First-principles data

CuMgZr (P4/nmm, No. 129), same cell size and shape as MgZrAg; HSE06; density of electronic states g(E) within roughly 0.2 eV on either side of the Fermi level 0.347 states/eV per atom